First-principles data

Formula	System	Functional	Remark	Result
gaseous SiF(OEt)	name: ethoxofluorosilicon	B2GP-PLYP-D3(BJ)//ωB97X-D3(BJ)	not checked against measurements; the ion is at best metastable	adiabatic electron affinity -0.06 eV; anion vertical detachment energy 0.31 eV
gaseous NiF(dmap)	name: (1-dimethylamino-2-propoxo)fluoronickel	B2GP-PLYP-D3(BJ)//ωB97X-D3(BJ)	not checked against measurements; spin-contaminated; an electronic state is unsure	adiabatic electron affinity 0.28 eV; anion vertical detachment energy 0.62 eV
gaseous FeI(CO)4	name: tetracarbonyliodoiron	r2SCAN-D4//ωB97X-D3(BJ)	not checked against measurements; the double hybrid and the other functionals disagree	adiabatic electron affinity 2.92 eV
gaseous VCl2I	name: dichloroiodovanadium	ωB97M-V//ωB97X-D3(BJ)	not checked against measurements	adiabatic electron affinity 3.28 eV
gaseous Ru(PhEt)(cod)	name: (1,5-cyclooctadiene)(ethylbenzene)ruthenium	r2SCAN-D4//ωB97X-D3(BJ)	not checked against measurements; the ion is at best metastable; a dipole-bound anion wouldn't show in this basis	adiabatic electron affinity -0.18 eV
gaseous InH3(NMe3)	name: trihydrido(trimethylamine)indium	r2SCAN-D4//ωB97X-D3(BJ)	not checked against measurements; the ion is at best metastable; a dipole-bound anion wouldn't show in this basis	adiabatic electron affinity (the anion is in loosely held pieces) -0.11 eV
gaseous SnMe3(dmae)	name: (2-dimethylaminoethoxo)trimethyltin	B2GP-PLYP-D3(BJ)//ωB97X-D3(BJ)	not checked against measurements; the ion is at best metastable; a dipole-bound anion wouldn't show in this basis	adiabatic electron affinity -0.47 eV
gaseous ZnEt(OEt)	name: ethoxo(ethyl)zinc	PBE0-D3(BJ)//ωB97X-D3(BJ)	not checked against measurements; the ion is at best metastable	adiabatic electron affinity -0.05 eV; anion vertical detachment energy 0.81 eV
gaseous SiHFBr2	name: dibromofluorosilane	PBE0-D3(BJ)//ωB97X-D3(BJ)	not checked against measurements	adiabatic electron affinity 0.81 eV; anion vertical detachment energy 2.74 eV
gaseous FeOF2	name: difluorooxoiron	r2SCAN-D4//ωB97X-D3(BJ)	not checked against measurements; the double hybrid and the other functionals disagree	adiabatic electron affinity 3.10 eV
gaseous BH(NEtMe)	name: (ethylmethylamido)hydridoboron	B2GP-PLYP-D3(BJ)//ωB97X-D3(BJ)	not checked against measurements; the ion is at best metastable	adiabatic electron affinity -0.20 eV; anion vertical detachment energy 0.06 eV
gaseous SeO2F2	name: difluorodioxoselenium	B2GP-PLYP-D3(BJ)//ωB97X-D3(BJ)	-	adiabatic electron affinity 2.87 eV